{"formula": "gaseous Al(O2CH)3", "case": "name: tris(formato)aluminium", "xc": "ωB97X-D3(BJ)", "Hirshfeld atomic charge of Al [e]": 0.53, "Hirshfeld charge on each formato ligand [e]": -0.17}
{"formula": "CH3CH(CH3)NCHCNC(CH2)CH3(a) → CH3CH(CH3)NCHC(a) + CH3C(CH2)N(a) at the Si-terminated NiSi2(111) surface", "xc": "optB88-vdW//rev-vdW-DF2", "remark": "not checked against measurements", "reaction energy relative to isolated adsorbed species, without coadsorbate interactions [eV]": -0.08}
{"formula": "amorphous In-Ga-Zn oxide (In:Ga:Zn = 2:2:1)", "case": "O atom (neighbours Ga at 1.88 Å (which has 4 O), Zn at 1.96 Å (4 O), In at 2.06 Å (6 O)), defect-free, quenched sample 4", "xc": "HSE06 ΔSCF on r²SCAN geometries", "remark": "not checked against measurements; a learned potential made the glass", "O 1s core-level binding energy shift relative to the O average in the defect-free film [eV]": -0.78}
{"formula": "conversion of singlet distorted octahedral [NbO(OH)3(H2O)2] to singlet trigonal bipyramidal [NbO(OH)3(H2O)] in aqueous solution", "case": "water gained or lost referenced to the liquid", "xc": "PBE0-D3(BJ)/SMD//B3LYP-D4 with no outer waters", "remark": "not checked against measurements", "standard Gibbs free energy change at 25 °C [kJ mol⁻¹]": -6.0}
{"formula": "wurtzite GaN", "sg": "P63mc", "case": "vacancy of Ga next to a vacancy of N, charge +1, spin 1/2, about C1 symmetry, nucleus: Ga with 4 N at 1.93 to 1.95 Å, 1.93 Å from the atom with the most spin", "xc": "HSE06 hybrid DFT", "remark": "the isotropic part lacks core polarization", "⁶⁹Ga A-tensor eigenvalue of least magnitude [MHz]": -91.3, "gallium-69 hyperfine parameter along the principal axis of second-strongest coupling [MHz]": -101, "principal value of A(⁶⁹Ga) with the greatest magnitude [MHz]": -105}
{"formula": "P + K system (two neutral atoms in free space)", "case": "different orbitals for different spins, lowest state found", "xc": "scalar-relativistic CCSD(T)", "remark": "less sure, as one determinant describes the pair poorly; unlike r2SCAN's", "net number of unpaired electrons at 0.15 Å": 0.00, "net number of unpaired electrons at 0.2 Å": 0.00}
{"formula": "reaction Al(CH3CH(CH3)O)(N(CH3)2)* → Al(N(CH3)2)* + CH3CH(CH3)O* on Al-terminated Al3Ti(110)", "xc": "r²SCAN+rVV10//rev-vdW-DF2", "remark": "the same calculation in rev-vdW-DF2 missed its lab check", "barrier height from the adsorbed reactant to the transition state [eV]": 1.12}
{"formula": "rupture of the Si–N bond of SiF3-NHSiH3 (a molecular model of silicon nitride) by the OH⁻ anion together with the N(CH3)4⁺ cation in water", "case": "associative mechanism, 3 additional explicit waters, preformed etchant complex at 1 mol/L", "xc": "PBE0-D3(BJ)/SMD//B3LYP-D4", "remark": "this method missed its lab check", "G(reactant complex) − G(separated reactants) at 25 °C [kJ mol⁻¹]": 0.4, "G_rel of the Si–O bond-forming, H-transfer transition state TS1 (25 °C, zero at separated reactants) [kJ mol⁻¹]": 19.1, "ΔG of the first intermediate (adduct) vs. separated reactants at 25 °C [kJ mol⁻¹]": -73.0, "Gibbs free energy of the second transition state (H transfer) relative to the separated reactants at 25 °C [kJ mol⁻¹]": -18.7, "second-intermediate free energy referenced to the free reactants (adduct, 25 °C) [kJ mol⁻¹]": -22.7, "ΔG(separated reactants → adduct IM3) at 25 °C [kJ mol⁻¹]": -33.4}